First-principles data

Calculations on N(CH3)2 adlayer on the Mo(321) surface (1.11 nm² cell) with rev-vdW-DF2 yield a work function (6.3 per nm²) of 2.81 eV and a mean Bader charge per adsorbate (6.3 per nm²) of -0.55 e.
Calculations on Zn(C2H5)* dissociation into Zn* and C2H5* on Ir(111) with harmonic transition-state theory on rev-vdW-DF2 (remark: this method missed its lab check on barriers; no saddle, as the path falls straight to the products) yield a log10 of the forward rate constant in s⁻¹ (200 °C) of 9.4, a log10 of the forward rate constant in s⁻¹ (300 °C) of 9.7, a log10 of the forward rate constant in s⁻¹ (400 °C) of 9.8 and a log10 of the backward rate constant in s⁻¹ (300 °C, per site at unit coverages) of 8.8.
With CCSD(T)//ωB97X-D3(BJ), we obtain for the gas-phase dissociative electron attachment e⁻ + ZnMe(NHMe) → Zn(NHMe) + CH3⁻ (remark: not checked against measurements) a thermochemical threshold energy at 0 K of 3.30 eV.
With PBE0-D3(BJ)//ωB97X-D3(BJ), we obtain for gaseous nBu (name: butyl radical) (remark: this method's mean absolute error is over its lab check's limit; the ion is at best metastable) an adiabatic electron affinity of -0.16 eV.